First-principles data

| crystal | space group | case | theory | result |
|---|---|---|---|---|
| monoclinic WTa2Zr2C5 | C2/m | - | TM | density of states N(E) averaged over approximately EF ± 0.4 eV 0.280 states/eV per atom |
| rhombohedral Y8C3N | R-3m | - | DFT (r2SCAN) | density of states N(E) averaged over approximately EF ± 0.4 eV 0.686 states/eV per atom |
| 1T-niobium(IV) sulfide | - | Zn_Nb, x_Zn = 25% | r2SCAN+rVV10 | density of states N(E) averaged over approximately EF ± 0.4 eV 0.324 states/eV per atom |
| monoclinic ordered NbMoS1.5Se2.5 | Cm | As_Se (site 1 of 5), 1/15 substitution | r2SCAN+D3(BJ) | density of states N(E) averaged over approximately EF ± 0.4 eV 0.428 states/eV per atom |
| trigonal ordered PtSSe0.8Te0.2 | P3m1 | neutral Pt_Se (site 3 of 4), 45 atoms/cell | rVV10 | density of states N(E) averaged over approximately EF ± 0.4 eV 0.262 states/eV per atom |
| orthorhombic PtRhY | Imma | neutral Rh_Pt, 36 atoms/cell | hybrid DFT (HSE06) | density of states N(E) averaged over approximately EF ± 0.4 eV 0.603 states/eV per atom |
| monoclinic Co3PtGe4 | Pm | - | DFT (r2SCAN) | density of states N(E) averaged over approximately EF ± 0.4 eV 0.540 states/eV per atom |
| trigonal V10Ge7 | P-31m | Al_Ge (6-fold site), x_Al = 14.3% | DFT (r2SCAN) | density of states N(E) averaged over approximately EF ± 0.4 eV 0.700 states/eV per atom |
| rhombohedral Mo6Ta | R-3 | Zr_Ta, 1/5 substitution | r2SCAN+rVV10+SOC | density of states N(E) averaged over approximately EF ± 0.4 eV 0.515 states/eV per atom |
| monoclinic BiLa6Se5 | C2/m | Cl_Se (site 1 of 3), 1/15 substitution | hybrid DFT (HSE06) | density of states N(E) averaged over approximately EF ± 0.4 eV 0.461 states/eV per atom |
| cubic Co7Hf4Ge6 | Im-3m | Ni_Co (6-fold site), x_Ni = 14.3% | optB88-vdW | density of states N(E) averaged over approximately EF ± 0.4 eV 0.582 states/eV per atom |
| ZrCoPt2 | P4/mmm | neutral Co vacancy, 32-atom cell | r2SCAN+rVV10 | density of states N(E) averaged over approximately EF ± 0.4 eV 0.389 states/eV per atom; DOS spin polarization near EF -54.56 %; net μ_spin per cell 6.145 Bohr magnetons; largest on-site spin moment 1.394 Bohr magnetons |
| cubic ordered YSe0.75S0.25 | Pm-3m | neutral Vac_S, 32 atoms/cell | DFT (r2SCAN) | density of states N(E) averaged over approximately EF ± 0.4 eV 0.488 states/eV per atom |
| tetragonal Cu2BaSb2 | P4/nmm | neutral Vac_Sb (4-fold site), 30 atoms/cell | DFT (r2SCAN) | density of states N(E) averaged over approximately EF ± 0.4 eV 0.305 states/eV per atom |
| monoclinic MoTa2Zr2C5 | C2/m | neutral Vac_C (next to 3 Mo and 3 Zr), 30 atoms/cell | HSE03 | density of states N(E) averaged over approximately EF ± 0.4 eV 0.295 states/eV per atom |
| NiAs-type titanium(II) selenide | - | Ga_Ti, 1/18 substitution | DFT-PBEsol | density of states N(E) averaged over approximately EF ± 0.4 eV 0.679 states/eV per atom |